First-principles data

## Si(111), with one H on each top Si atom, reaction Si-H* + Hf(NEtMe)4 → Si-Hf(NEtMe)3* + HNEtMe (ligand exchange on a hydrogen-ended surface), 1.15 nm² cell
r2SCAN+rVV10 results
remark: crowded by its periodic images
ZPE(TS) − ZPE(adsorbed state): -0.04 eV
change in the transition-state energy on including ZPE, versus separated reactants: -0.03 eV